Computed values

rhombohedral K$_{3}$Au$_{3}$Sb$_{2}$ (space group R$\bar{3}$m), Mg$_\text{Au}$ defect, 1 in 12 by PET-OMat-S (machine-learned potential) => ΔE$_{sub}$ -0.02 eV
tetragonal WMoO$_{6}$ (space group P4mm), Nb$_\text{Mo}$ defect, 1 in 4 by PBEsol => ΔE$_{sub}$ -0.88 eV
Cd4Se3S (space group P-43m), Br substituting for S, 1 in 4 by PBE => ΔE$_{sub}$ 0.28 eV
trigonal SnGe (space group P3m1), Bi$_\text{Ge}$ defect (next to 4 Ge), 1 in 12 by MS2 (remark: doubtful: it includes the strain energy of another functional's geometry) => ΔE$_{sub}$ 0.40 eV
hexagonal InVP2I2 (space group P-6m2), Te on the I site (Te_{I}), site fraction 1/8 by r2SCAN+rVV10 (remark: doubtful: it includes the strain energy of another functional's geometry) => ΔE$_{sub}$ 0.89 eV
rhombohedral InAlAs$_{2}$ (space group R3m), Pb$_\text{In}$ defect, under -1.2% of biaxial strain in the (0001) plane ({111} on the underlying cubic axes), 1 in 7 by PBEsol (remark: doubtful: it includes the strain energy of another functional's geometry) => ΔE$_{sub}$ 1.38 eV
TaSnSe4 (space group P-3m1), I substituting for Se (next to 3 Sn), 1 in 16 by PET-OMAD-S (machine-learned potential) (remark: doubtful: it includes the strain energy of another functional's geometry) => ΔE$_{sub}$ 0.01 eV
Ti2HfCN2 (space group Imm2), Mn substituting for Ti (site 2 of 2), 1 in 10 by PET-OMat-S (machine-learned potential) => ΔE$_{sub}$ 3.08 eV
cubic SrB$_{6}$ (space group Pm$\bar{3}$m), Na$_\text{Sr}$ defect, 1 in 8 by SCAN (remark: doubtful: it includes the strain energy of another functional's geometry) => ΔE$_{sub}$ 2.74 eV
tetragonal ScSi$_{2}$TaO$_{8}$ (space group I$\bar{4}$m2), Sb$_\text{Si}$ defect (site 1 of 2), 1 in 6 by LDA (remark: doubtful: it includes the strain energy of another functional's geometry) => ΔE$_{sub}$ 7.80 eV
Ge3Si3N8 (space group Imm2), Al substituting for Ge (4-fold site), 1 in 6 by PET-OMat-S+D3(BJ) (machine-learned potential) => ΔE$_{sub}$ -1.05 eV
alpha-SrSi$_{2}$, Ni$_\text{Si}$ defect, 1 in 16 by PBE (remark: doubtful: it includes the strain energy of another functional's geometry) => ΔE$_{sub}$ -0.38 eV
LaTaN2O (space group Fmmm), Se substituting for N (6-fold site), 1 in 12 by PET-OMat-S (machine-learned potential) => ΔE$_{sub}$ 2.37 eV
fcc Rh, Cu$_\text{Rh}$ defect, 1 in 27 by PET-OMAD-S (machine-learned potential) => ΔE$_{sub}$ 0.34 eV
rhombohedral InGaSeTe (space group R3m), Bi$_\text{Se}$ defect, under +1% of biaxial strain in the (0001) plane (on the ordered crystal's own axes), 1 in 7 by PBEsol+D3 (remark: doubtful: it includes the strain energy of another functional's geometry) => ΔE$_{sub}$ 0.91 eV
CdI2-type MgCl$_{2}$, S$_\text{Cl}$ defect, under +1% of biaxial strain in the (0001) plane, 1 in 36 by r2SCAN+D3(BJ) (remark: doubtful: it includes the strain energy of another functional's geometry) => ΔE$_{sub}$ 3.08 eV